When rhombohedral intermetallic NdPt2Al (R-3m) is calculated with PBE (remark: 4f levels left out), the theoretical band gap is 0.00 eV.

We ran HSE06 on monoclinic AcThPSe3 (P2_1/m) and found that its theoretical band gap is 0.30 eV.

We ran HSE06 on tetragonal MgCd2TeS2 (I-4m2) and found that its theoretical band gap is 1.81 eV.

We ran r²SCAN+rVV10 on monoclinic CsInBiSb (cesium indium bismuth antimonide) (C2/m) and found that its theoretical band gap is 0.62 eV.

We ran an optimally tuned hybrid with spin-orbit coupling on orthorhombic Cs2PdAs2 (cesium palladium arsenide) (Cmcm) and found that its theoretical band gap is 1.65 eV.

We ran HSE06 on monoclinic Tl4Ag2Se3 (thallium silver selenide) (C2/m) and found that its theoretical band gap is 0.28 eV.

We ran r²SCAN on orthorhombic LiBS2 (Fmmm) and found that its theoretical band gap is 2.38 eV.

We ran HSE06 on trigonal Cs2TeF6 (P31c) and found that its theoretical band gap is 6.01 eV.

We ran HSEsol on cubic CsPbCl3 (Pm-3m) and found that its theoretical band gap is 2.52 eV.

When tetragonal Cu2BeSiTe4 (I-42m) is calculated with HSE06, the theoretical band gap is 0.81 eV.

We ran HSE06 on tetragonal Zn2GaSbN4 (I-4) and found that its theoretical band gap is 1.85 eV.

When monoclinic Lu2Hf4O11 (lutetium hafnium oxide) (Cm) is calculated with DD-r²SCANH with spin-orbit coupling, the theoretical band gap is 6.88 eV.

We ran HSE06 on tetragonal MnBeAs (manganese beryllium arsenide) (P4/nmm) and found that its theoretical band gap is 0.00 eV.

When RbAgBr4 (P21/c) is calculated with r²SCAN+rVV10, the theoretical band gap is 0.94 eV.

We ran HSE06 on cubic K2NiBr6 (potassium nickel bromide) (Fm-3m) and found that its theoretical band gap is 0.74 eV.

When triclinic K3As7 (potassium arsenide) (P-1) is calculated with r²SCAN+rVV10, the theoretical band gap is 1.62 eV.